Simulation summary

According to DFT-r2SCAN, He in an interstitial position in cubic platinum dinitride (PtN₂) [Pa3̄] has a binding energy of one added He atom of -4.07 eV, a volume that one added He atom takes up of 5.0 Å³ and a change of the cell's net moment with one He atom added of 0.00 μB. According to DFT-r2SCAN, He in an interstitial position in orthorhombic HfNb₂C₂ [Immm] has a binding energy of one added He atom of -2.91 eV, a volume that one added He atom takes up of 5.1 Å³ and a change of the cell's net moment with one He atom added of 0.00 μB. At the DFT-r2SCAN level, He in an interstitial position in CrB-type yttrium monosilicide [Cmcm] shows a binding energy of one added He atom of -1.79 eV, a volume that one added He atom takes up of 4.5 Å³ and a change of the cell's net moment with one He atom added of 0.00 μB. At the DFT-r2SCAN level, He in an interstitial position in trigonal Nb₁₀Ge₇ [P3̄1m] shows a binding energy of one added He atom of -2.96 eV, a volume that one added He atom takes up of 5.4 Å³ and a change of the cell's net moment with one He atom added of 0.00 μB.